Calculated properties

An O-site vacancy (V_O) in Zn₂SnO₄ (P4₁22) (site 8d at 0.01 0.26 0.76) was studied in DD-RSH-CAM (remark: further charges may be stable), where its 0–0 transition energy for hole capture starting from charge state +1 equals 3.43 eV, its reorganisation energy λ for hole capture by a centre of charge +1 equals 1.29 eV, its average phonon energy ⟨ħω⟩ for hole trapping at a defect of charge +1 equals 49 meV, its lower-bound Huang-Rhys factor for capture of a hole by the defect with charge +1 equals 26.1, its classical barrier for nonradiative hole capture in charge state +1 equals 0.89 eV and its emission peak energy for radiative hole capture in charge state +1 equals 2.14 eV.

Within HSE06, a Ca-site vacancy (V_Ca) in cubic CaF₂ is found to have a ZPL position for electron capture by a center of charge -1 of 7.56 eV, a relaxation energy E_rel (electron capture, initial charge -1) of 3.59 eV, an average phonon energy for electron capture in charge state -1 of 52 meV, a Huang–Rhys factor (lower bound) for electron capture in the -1 charge state of 68.8, a classical activation energy for non-radiative electron capture by a centre of charge -1 of 1.10 eV and a PL peak position for radiative electron capture by the -1 charge state of 3.97 eV.